Simulation summary

TbZn (111) [Pm-3m] contact to Ag2BaS2 (0001) [P-3m1]
functional: r2SCAN+rVV10 with HSE06 band edges
remark: this method failed a lab check: a barrier's change between two metals on one substrate; 4f levels left out
Schottky barrier to the conduction band: 0.112 eV
Schottky barrier to the valence band: 1.88 eV

PbWO4 (001) (scheelite structure)/Ni (001) interface
functional: r2SCAN+rVV10 with HSE06 band edges
Schottky barrier to the conduction band: 1.52 eV

P63/mmc Ru(10-10) on F-43m GaP(100)
functional: r2SCAN+rVV10 with HSE06 band edges
remark: this method failed a lab check: a barrier's change between two metals on one substrate
Schottky barrier to the conduction band: 1.53 eV
Schottky barrier to the valence band: 0.684 eV

P4/mmm TaRu(101) on P-43m Cu3TaS4(110)
functional: r2SCAN+rVV10 with HSE06 band edges
remark: this method failed a lab check: a barrier's change between two metals on one substrate
Schottky barrier to the conduction band: 1.39 eV
Schottky barrier to the valence band: 1.45 eV